First-principles data

lone Ta atom adsorbed on Pt(111) with both in-plane lattice constants expanded by 1.5% by r²SCAN+rVV10 (remark: this method missed its lab check on metal adatoms; the slab's magnetism may be an artefact) → Eb of the adatom relative to the free atom (negative = bound) -8.514 eV
single Co adatom on monolayer WSe₂ under 3% of biaxial tension by HSE06+D3(BJ)//r²SCAN+rVV10 (remark: the same calculation in r2SCAN+rVV10 missed its lab check on metal adatoms; the adatom is metastable, as it's lower once it enters or rearranges the surface) → Eb of the adatom relative to the free atom (negative = bound) -1.035 eV
a single Sb adatom on Ta(100) by RPBE (remark: not checked against measurements) → Eb of the adatom relative to the free atom (negative = bound) -4.885 eV
a single Ni adatom on Co(0001) under 1.5% of biaxial tension by r²SCAN+rVV10 (remark: this method missed its lab check on metal adatoms) → Eb of the adatom relative to the free atom (negative = bound) -3.788 eV
single indium adatom on the silicon (100)-(2×1) surface with one chlorine atom bonded to every dimer atom by PBEsol (remark: the same calculation in r2SCAN+rVV10 missed its lab check on metal adatoms) → Eb of the adatom relative to the free atom (negative = bound) -2.012 eV
Ga adatom (single, isolated) on monolayer h-BN by rev-vdW-DF2 (remark: the same calculation in r2SCAN+rVV10 missed its lab check on metal adatoms) → Eb of the adatom relative to the free atom (negative = bound) -0.312 eV
single Ta atom adsorbed on Ru(0001) at a biaxial strain of −3% by r²SCAN+rVV10 (remark: this method missed its lab check on metal adatoms) → Eb of the adatom relative to the free atom (negative = bound) -7.780 eV
a single Zn adatom on W(100) by r²SCAN+rVV10 (remark: this method missed its lab check on metal adatoms; the program warned about an electronic state; the slab's magnetism may be an artefact) → Eb of the adatom relative to the free atom (negative = bound) -2.544 eV
Sn adatom on Au(100) by r²SCAN+rVV10 (remark: this method missed its lab check on metal adatoms) → Eb of the adatom relative to the free atom (negative = bound) -4.368 eV
a single Au adatom on monolayer MoSe2 by r²SCAN+rVV10 (remark: this method missed its lab check on metal adatoms) → Eb of the adatom relative to the free atom (negative = bound) -1.037 eV
a single Na adatom on bare InAs(110) by r²SCAN+rVV10 (remark: this method missed its lab check on metal adatoms) → Eb of the adatom relative to the free atom (negative = bound) -1.696 eV
W adatom on V(110) by RPBE (remark: the same calculation in r2SCAN+rVV10 missed its lab check on metal adatoms; the slab's magnetism may be an artefact) → Eb of the adatom relative to the free atom (negative = bound) -5.972 eV